[TASK] H-decorated O vacancy near the interface of amorphous HfO2 on amorphous InGa3Zn2O8, 2.5 Å from interface 1 on the amorphous InGa3Zn2O8 side (remark: one site in one model; the glass itself may hold the carrier; the passivant doesn't stay bonded at the defect; includes a wider rearrangement of the stack; the same calculation in HSE06 missed its lab check): (+3/+1) charge transition level above the VBM of amorphous InGa3Zn2O8 = 2.21 eV
[HISS] an O vacancy near the interface of amorphous Al2O3 on amorphous InGa3Zn2O8, 1.2 Å into the amorphous Al2O3 from interface 1 (remark: one site in one model; a nearby site is lower; a lower state of another sort isn't counted; includes a wider rearrangement of the stack; a lower structure may be missing; the same calculation in HSE06 missed its lab check): (+2/0) charge transition level above the VBM of amorphous InGa3Zn2O8 = 3.73 eV